Calculations on Mg2BeB2O6 (Pnn2) with PBEsol yield an average distance from Be to its 6 nearest neighbors of 1.963 Å.